Li-Cu-Bi compound Li$_2$CuBi (Fm-3m) / RPBE / volume: 18.2 Å³ per atom
hafnium zirconium selenide (HfZr$_2$Se$_6$), atomically thin sheet / PBE+SOC / theoretical E$_g$ (direct): 0.981 eV